Computed values

Calculations on MnFe₄Pt₃ intermetallic (Pm) (+2% isotropic strain within the (001) plane) with PBEsol yield a mean atomic volume of 13.0 Å³/atom.
Calculations on Co₅Al₃ intermetallic (Cmmm) with r²SCAN (remark: doubtful) yield a mean atomic volume of 11.4 Å³/atom.